DFT results

| formula | case | theory | remark | result |
|---|---|---|---|---|
| amorphous Ga-Zn-O with Ga:Zn = 1:5 | Zn atom (bonded to 3 O and 1 H; to 4 O without the defect; 1.79 Å from the defect) at an O vacancy holding one H (charge +1; as H on metal; the missing O was bonded to 5 Zn; nearest metals Zn at 1.9 Å, Zn at 2.3 Å, Zn at 2.3 Å, Zn at 2.4 Å and Zn at 2.7 Å) | HSE06 on r²SCAN geometries | such values missed their lab check; a learned potential made the glass | zinc-67 quadrupolar coupling C_Q 26.2 MHz |
| amorphous Ga-Zn-O with Ga:Zn = 1:2 | Zn atom (bonded to 4 O; 2.50 Å from the defect) at interstitial H (charge -1; as a hydroxyl; nearest metals Ga at 2.4 Å, Zn at 2.5 Å, Zn at 2.5 Å, Zn at 2.7 Å and Zn at 2.7 Å) | r²SCAN | such values missed their lab check; a learned potential made the glass; metals trap two of the electrons, and in HSE06 such forms are almost never as stable as charge +1; includes a lasting rearrangement of the glass | zinc-67 quadrupolar coupling C_Q 14.9 MHz; quadrupole asymmetry parameter η 0.03 |